- ordered Sc₀.₅In₀.₂₅Al₀.₂₅N (No. 6), -1% uniaxial strain along [010]: hybrid DFT (HSE06) computed minimum direct energy gap 3.174 eV
- Al2 Co3 Si1 (No. 123): DFT-PBEsol incompressibility 204 GPa
- B2 Mn2 Pt1 (No. 65): MACE-MPA-0 (machine-learned potential) (remark: doubtful: it relaxed to a cell whose proportions differ from the given one's by over 8%) heat of formation -0.43 eV atom⁻¹
- ordered Cs₁.₅Rb₀.₅AgP (No. 6): DFT (r2SCAN) volume 34.2 A^3/atom